DFT results

Task: estimate the transition-state theory on ωB97M-V//r²SCAN+rVV10 result for the reaction Mo(NMe2)2(NMe2·H)* + H2 → MoH(NMe2)(NMe2·H)* + HNMe2 on amorphous Ta2O5 with 4.7 OH per nm², carrying the product of O-H* + Mo(NMe2)4 → O-Mo(NMe2)3* + HNMe2 (with further changes of bonds) (1.27 nm² periodic slab, gas held at 10 Pa) (remark: not checked against measurements; one patch of a glass that a learned potential made; the precursor's own reaction is doubtful; the slab has a lower form).
Answer: common logarithm of the net per-site reaction rate in s⁻¹ at 150 °C, competition from other reactions ignored -10.0, common logarithm of the net per-site reaction rate in s⁻¹ at 250 °C, competition from other reactions ignored -7.6, common logarithm of the net per-site reaction rate in s⁻¹ at 350 °C, competition from other reactions ignored -5.9 and common logarithm of the net per-site reaction rate in s⁻¹ at 450 °C, competition from other reactions ignored -4.7

Task: estimate the transition-state theory on rev-vdW-DF2//r²SCAN+rVV10 result for the reaction Mo(cht)(CO)2* + H2 → Mo(cht)(CO)2(H2) (which leaves the surface) on AlN(0001), with NH2 on three in four of the top Al atoms and NH3 on the rest, carrying the product of Mo(cht)(CO)3 → Mo(cht)(CO)2* + CO (1.00 nm² periodic slab, gas held at 10 Pa) (remark: not checked against measurements; a higher saddle may lie on the way; an unconfirmed saddle; the polar slab has an unscreened field).
Answer: common logarithm of the net per-site reaction rate in s⁻¹ at 150 °C, competition from other reactions ignored -3.3, common logarithm of the net per-site reaction rate in s⁻¹ at 250 °C, competition from other reactions ignored -1.9, common logarithm of the net per-site reaction rate in s⁻¹ at 350 °C, competition from other reactions ignored -0.9 and common logarithm of the net per-site reaction rate in s⁻¹ at 450 °C, competition from other reactions ignored -0.2